DFT results

nisbite (NiSb₂), (010) surface, 12.5 Å thick layer
functional: DFT (PBEsol)
density of states within about 0.2 eV of the Fermi level: 0.529 states/eV per atom

trigonal Ge₂SbAuTe₅ (P3m1, #156), (112̄0) surface, 8.5 Å thick layer
functional: DFT-LDA
density of states within about 0.2 eV of the Fermi level: 0.374 states/eV per atom

face-centered cubic In, (001) surface, 9.2 Å thick layer
functional: DFT (PBE)
density of states within about 0.2 eV of the Fermi level: 0.419 states/eV per atom

ZrTa2C3 (P-3m1), (10-10) surface, 11.0 Å film
functional: DFT (PBEsol)
density of states within about 0.2 eV of the Fermi level: 0.283 states/eV per atom

GaBi, (110)-oriented film, thickness ~11 Å, As replacing the outermost Bi atoms
functional: PBE+D3(BJ)
remark: doubtful
density of states within about 0.2 eV of the Fermi level: 0.066 states/eV per atom

4H hexagonal Ag
functional: r²SCAN+D3(BJ)
density of states within about 0.2 eV of the Fermi level: 0.260 states/eV per atom
mean Fermi velocity: 14.27 10⁵ m/s

monoclinic TaWS₄ (C2/m, #12), freestanding sheet, 2 ML
functional: DFT (PBE)
density of states within about 0.2 eV of the Fermi level: 0.421 states/eV per atom

Cu3Au-type TiPt₃, (111) surface, 9.0 Å thick layer
functional: DFT (PBE)
density of states within about 0.2 eV of the Fermi level: 0.494 states/eV per atom

rock-salt YS (Fm-3m), (001) surface, 10.9 Å film
functional: DFT (PBEsol)
density of states within about 0.2 eV of the Fermi level: 0.488 states/eV per atom

monoclinic Ta₂NbGe₃Si₃ (C2, #5), (001) surface, 20.0 Å thick layer
functional: DFT (PBE)
density of states within about 0.2 eV of the Fermi level: 0.487 states/eV per atom

orthorhombic SnC (Pnnm, #58), (001) surface, 7.1 Å thick layer
functional: DFT (PBEsol)
density of states within about 0.2 eV of the Fermi level: 0.275 states/eV per atom

CrFe₂, (101̄0)-oriented film, around 10 Å thick, {211} surface in the parent cubic setting, substitutional Mn on the outermost Fe sites
functional: DFT (PBE)
remark: doubtful
density of states within about 0.2 eV of the Fermi level: 0.950 states/eV per atom
spin polarisation near the Fermi level: 18.60 %
largest spin moment on one atom: 2.970 μB

hexagonal ScCuSi (P6̄2m, #189), (101̄0) surface, 11.0 Å thick layer
functional: r2SCAN meta-GGA
density of states within about 0.2 eV of the Fermi level: 0.252 states/eV per atom

delta-Al₃Ni₂, (0001) surface, 4.9 Å thick layer
functional: PW91
remark: doubtful
density of states within about 0.2 eV of the Fermi level: 0.396 states/eV per atom

Be2GaTi3 (P-3m1), (10-10) surface, 7.3 Å film
functional: r2SCAN meta-GGA
density of states within about 0.2 eV of the Fermi level: 1.177 states/eV per atom

tetragonal Fe₆AlAsN₂ (I4̄2m, #121), (100) surface, 7.8 Å thick layer
functional: DFT (PBEsol)
density of states within about 0.2 eV of the Fermi level: 0.989 states/eV per atom
spin polarisation near the Fermi level: -36.00 %
largest spin moment on one atom: 2.204 μB